Calculated properties

Calculations on the Zr<sub>Si</sub>–Ge<sub>Si</sub> center in α-quartz silica (net spin 0 μB at charge 0 and 1 μB at charge -1) with r2SCAN (remark: the same atoms are lower as another defect; the pair isn't bound at some charges; one vibration describes it poorly; from an extrapolated curve; such values missed their lab check) yield a Huang Rhys factor (charge -1, from the geometry of charge 0) of 110.

With DD-r2SCAN, we obtain for a Ni<sub>Y</sub> center in cubic yttrium oxide (No. 206) (on the Y site with 6 O neighbours at a mean 2.28 Å, net spin 2 μB at charge -1 and 1 μB at charge -2, in a metastable form at charge -1) (remark: one vibration describes it poorly; such values missed their lab check) a Huang Rhys factor (charge -1, from the geometry of charge -2) of 76, an effective phonon energy (charge -1, along the -1/-2 configuration coordinate) of 20 meV and an effective phonon energy (charge -2, along the -1/-2 configuration coordinate) of 20 meV.

Calculations on a vacancy of Ti in anatase TiO2 (I41/amd) (net spin 2 μB at charge 0 and 1 μB at charge -1, in a metastable form at charge 0) with r2SCAN (remark: one charge is never the lowest (negative U); one vibration describes it poorly; from an extrapolated curve; such values missed their lab check) yield a Huang Rhys factor (charge 0, from the geometry of charge -1) of 43.

With HISS, we obtain for interstitial Ni in α-Al2O3 (R-3c) (net spin 1 μB at charge +1 and 0 μB at charge 0) (remark: one vibration describes it poorly; such values missed their lab check) a Huang Rhys factor (charge +1, from the geometry of charge 0) of 80, an effective phonon energy (charge +1, along the +1/0 configuration coordinate) of 27 meV, a Huang Rhys factor (charge 0, from the geometry of charge +1) of 62, an effective phonon energy (charge 0, along the +1/0 configuration coordinate) of 30 meV and an emission width at 0 K (hole capture at charge 0) of 0.59 eV.